At the HSE06 level, orthorhombic NiNbGe in Pnma (r2SCAN structure, axes b < a < c) shows a mean Fermi velocity vF of 3.84 ×10⁵ m/s.